{"formula": "Al3B5N5P3", "sg": "Cm", "case": "sheet, 2 layers", "xc": "HSEsol", "remark": "doubtful", "ionization energy [eV]": 5.33}
{"formula": "Ag2SiSe3 (1 0 0) surface", "sg": "Cmc21", "case": "12.0 Å film", "xc": "rMGGAC", "ionization energy [eV]": 5.74}
{"formula": "Rb2PBr5", "sg": "I4mm", "case": "(100) surface, 7.7 Å film", "xc": "WC", "ionization energy [eV]": 5.76}
{"formula": "Na2TiO3 (0 0 1) surface", "sg": "C2/c", "case": "5.0 Å film", "xc": "HSE06", "ionization energy [eV]": 5.72}
{"formula": "YAlN2 (0 1 0) surface", "sg": "Pna21", "case": "10.5 Å film", "xc": "LDA", "ionization energy [eV]": 4.24}
{"formula": "YHSe2", "case": "Va_Se (q = 0) (3-fold site) in a sheet, 32-atom cell", "xc": "HSE06", "remark": "doubtful", "ionization energy [eV]": 6.67}
{"formula": "YScN2 (0 0 1) surface", "sg": "I41/amd", "case": "11.6 Å film", "xc": "MS2", "ionization energy [eV]": 3.33}
{"formula": "AlGa2N3 (1 0 0) surface", "sg": "Cmc21", "case": "14.2 Å film", "xc": "r2SCAN", "ionization energy [eV]": 6.15}
{"formula": "Mg2HfO4", "sg": "C2/m", "case": "(100) surface, 10.6 Å film", "xc": "mTASK", "ionization energy [eV]": 6.26}
{"formula": "Sc2AlNbO7 (0 1 0) surface", "sg": "Cm", "case": "13.3 Å film", "xc": "r2SCAN", "ionization energy [eV]": 6.54}
{"formula": "BaAg2GeS4 (1 0 0) surface", "sg": "I222", "case": "10.0 Å film", "xc": "r2SCAN", "remark": "doubtful: a label or description may not fit the structure that was computed", "ionization energy [eV]": 5.31}
{"formula": "CsBr2 (1 1 0) surface", "sg": "I4/mmm", "case": "3.4 Å film", "xc": "MS1", "ionization energy [eV]": 5.66}
{"formula": "HgC4N2H4Br2", "sg": "C2/m", "case": "(100) surface, 11.9 Å film", "xc": "MS2", "ionization energy [eV]": 5.91}
{"formula": "Cs2PdS2 (0 1 0) surface", "sg": "Immm", "case": "14.7 Å film", "xc": "mTASK", "ionization energy [eV]": 3.31}
{"formula": "SrBiO2Cl (0 1 0) surface", "sg": "P21/m", "case": "6.3 Å film", "xc": "HSE06", "ionization energy [eV]": 5.90}
{"formula": "CsRbHOCl (0 1 0) surface", "sg": "Cm", "case": "10.8 Å film", "xc": "HSEsol", "ionization energy [eV]": 4.92}
{"formula": "Ba2Cu2O3", "case": "(100) film, about 13 Å thick (on the ordered crystal's own axes)", "xc": "SG4", "ionization energy [eV]": 3.33}
{"formula": "tetragonal YOCl (1 0 0) surface", "sg": "P4/nmm", "case": "9.7 Å film", "xc": "HSE06@PBE", "ionization energy [eV]": 7.06}
{"formula": "InAl3As3Sb", "sg": "P3m1", "case": "(11-20) surface, 10.4 Å film", "xc": "GAM", "ionization energy [eV]": 4.84}
{"formula": "ScOI", "sg": "C2/m", "case": "2D sheet, 1 layer", "xc": "rVV10", "ionization energy [eV]": 5.85}
{"formula": "SrTaF7 (0 1 0) surface", "sg": "P21/m", "case": "14.4 Å film", "xc": "MS-PBEl", "ionization energy [eV]": 9.25}
{"formula": "CsRhSe2 (11-20) surface", "sg": "P-3m1", "case": "5.8 Å film", "xc": "HISS", "ionization energy [eV]": 3.69}
{"formula": "BiSeBr", "sg": "P3m1", "case": "2D sheet, 4 layers", "xc": "r2SCAN+D3(BJ)", "remark": "doubtful", "ionization energy [eV]": 5.20}
{"formula": "BaScCuSe3 (0 1 0) surface", "sg": "P21/m", "case": "6.0 Å film", "xc": "HSE06", "ionization energy [eV]": 4.93}
{"formula": "InTe", "sg": "R-3m", "case": "2D sheet, 3 layers", "xc": "rVV10", "ionization energy [eV]": 5.02}
{"formula": "Cu2ZnO3", "sg": "Pmmn", "case": "(100) surface, 7.8 Å film", "xc": "HSE06", "ionization energy [eV]": 5.16}
{"formula": "YSc2Sb3", "sg": "I4/mmm", "case": "(100) surface, 4.2 Å film", "xc": "r2SCAN", "ionization energy [eV]": 4.65}
{"formula": "CrS2", "sg": "R3m", "case": "sheet, 4 layers", "xc": "LDA", "remark": "doubtful", "ionization energy [eV]": 5.73}
{"formula": "CsAuTe2Se (1 0 0) surface", "sg": "C2/c", "case": "9.7 Å film", "xc": "EV93", "ionization energy [eV]": 3.98}
{"formula": "CaTlI3", "sg": "P21/m", "case": "2D sheet, 1 layer", "xc": "vdW-DF-cx", "ionization energy [eV]": 5.82}
{"formula": "orthorhombic CsMnO4 (0 0 1) surface", "sg": "Pnma", "case": "7.9 Å film", "xc": "r2SCAN+rVV10", "ionization energy [eV]": 7.47}
{"formula": "CaWO4 (1 0 0) surface", "sg": "I41/amd", "case": "3.7 Å film", "xc": "PBEsol", "ionization energy [eV]": 7.47}